When CoPd3 [R-3m] is calculated with r2SCAN, the formation energy is 0.01 eV per atom.
When HfZr5Pd6 [C2/m] is calculated with r2SCAN, the formation energy is -0.63 eV per atom.
When hexagonal BaAg2Al [P63/mmc] is calculated with r2SCAN, the formation energy is -0.26 eV per atom.
When orthorhombic Sc3AlC3 [Pnma] is calculated with r2SCAN, the formation energy is -0.60 eV per atom.
We ran r2SCAN+rVV10 on monoclinic K2Dy2PaS6 [C2/m] and found that its formation energy is -2.11 eV per atom.
When monoclinic AuRhS2 [C2/c] is calculated with r2SCAN, the formation energy is -0.43 eV per atom.
When orthorhombic CdC10N2H8Br2 [Cmmm] is calculated with r2SCAN+rVV10, the formation energy is -0.14 eV per atom.
When NdCu4P2 [Pnnm] is calculated with r2SCAN, the formation energy is -0.60 eV per atom.
When tetragonal Al2AsS4 [P4/nnc] is calculated with r2SCAN, the formation energy is -0.88 eV per atom.
We ran r2SCAN on Cr5Rh6Ir [Immm] and found that its formation energy is -0.17 eV per atom.
When Fe3Sn [I4/mmm] is calculated with r2SCAN, the formation energy is 0.12 eV per atom.
When trigonal CsW3Cl9 [P-3] is calculated with r2SCAN+U+rVV10, the formation energy is -1.14 eV per atom.
We ran r2SCAN on monoclinic Hf2ZrNi2Pd2Sb4 [Pm] and found that its formation energy is -0.61 eV per atom.
We ran r2SCAN+rVV10 on orthorhombic Y4BiSe2 [Cmcm] and found that its formation energy is -1.49 eV per atom.
We ran r2SCAN on monoclinic Ca2Mg(AsO4)2·2H2O [P21/c] and found that its formation energy is -2.01 eV per atom.
When tetragonal CaMg4Ge2 [P42/mnm] is calculated with r2SCAN, the formation energy is -0.36 eV per atom.